Calculations on HNMe2 adsorbed on bare bixbyite Y2O3(111) (associative (non-dissociative) adsorption at 0.52 nm⁻²) with r2SCAN+rVV10 yield a shortest N_ads–Y_surf bond distance of 2.56 angstrom and a maximum adsorption-induced C–N bond length change of 0.011 angstrom.